First-principles data

According to DFT-PBEsol, Mg2CdZnO4 (space group #160) (uniaxially strained by +3% along [0001]) has an average lateral strain of -0.739 %.